compound, symmetry, system, theory, remark, result
rutile GeO2, P42/mnm, "Pd on Ge's site, net spin 0 μB at charge 0 and 1 μB at charge -1", DD-r2SCAN, "from an extrapolated curve; such barriers missed their lab check, and real ones can be far lower", classical barrier for electron capture at charge state 0 (configuration-coordinate diagram) 0.06 eV
P replacing one Si atom near the interface of the Si4O5N2/Si(001) stack after H addition, -, at a depth of 7.7 Å in the Si from interface 1, DFT (r2SCAN), one site in one model; one charge is only metastable; its depth differs with its charge; the same calculation in HSE06 missed its lab check, "trap energy E_T − E_V for the +1/0 transition, referenced to the Si valence band -0.07 eV"
Zn2SnO4 (P4122) with Ta on 12.5% of the Sn sites (1.5×10²¹ cm⁻³), -, "periodic array of neutral dopants, at the undoped r2SCAN lattice, no spin-orbit coupling", DFT (r2SCAN), not checked against measurements, Fermi level position with respect to the conduction band edge (E_F − E_c) 1.286 eV
Ge, Fd-3m, "ordered alloy with In on 1 of 16 Ge sites, neutral Ge15In cell of symmetry F-43m, in tension along [111], other stresses relaxed", DFT (r2SCAN), -, transverse strain along [1-10] at 15% tensile strain -2.0 %; transverse strain along [1-10] at 17.5% tensile strain -2.2 %; transverse strain along [1-10] at 20% tensile strain -2.6 %
luzonite AlGa3As4, P-43m, "P on the Ga site, ordered alloy, elemental reference states for all atomic chemical potentials", rev-vdW-DF2 with HSE06 band edges, not checked against measurements, energy of defect formation with the Fermi level at the gap centre 2.36 eV; lowest-formation-energy charge state at midgap 1 e
ZrHfO4, Pc, "Rh on the Hf site, polar orthorhombic phase, Hf and Zr in alternate (001) planes, charge 0, spin 1/2, about C1 symmetry, nucleus: O with 1 Rh at 1.98 Å, 1 Zr at 2.21 Å and 1 Hf at 2.22 Å, 1.98 Å from the atom with the most spin", DD-PBE0 on HSE06 geometries, -, ¹⁷O hyperfine coupling (A_xx + A_yy + A_zz)/3 -8.42 MHz; anisotropic ¹⁷O hyperfine coupling constant b (A∥ = a + 2b) -18.2 MHz; ¹⁷O quadrupolar coupling constant C_Q -5.73 MHz; net spin within the atom's Voronoi cell 0.104 electrons
pristine (111) facet of Rh, -, "ordered monolayer of the amine C12H27N (R-NH2 → RNH2*, R = dodecyl), Γ = 4.6 molecules nm⁻², 2/cell", rev-vdW-DF2, this kind of calculation missed its lab check; such tilts were far too large, average tilt of the tails away from the perpendicular to the surface 36 deg
non-crystalline In–Ga–Zn oxide with [In]:[Ga]:[Zn] = 5:1:3, -, "O atom (neighbours Zn at 1.88 Å (which has 3 O), Zn at 2.05 Å (5 O), In at 2.07 Å (4 O); H at 2.26 Å; 2.26 Å from the defect) at an O vacancy with one H 3.8 Å away (charge -1; as H on metal; the missing O was bonded to 1 Ga and 2 Zn; the metals nearest to the vacant site are In at 1.6 Å, In at 1.8 Å, Zn at 1.9 Å, Zn at 3.5 Å and In at 3.6 Å)", r2SCAN ΔSCF, "not checked against measurements; a learned potential made the glass; it may ionize in a larger cell; metals trap two of the electrons, and in HSE06 such forms are almost never as stable as charge +1; without the cell's charged background, about 0.2 eV higher per unit of positive charge", "E_B(O 1s) − ⟨E_B(O 1s, defect-free film)⟩ -1.43 eV"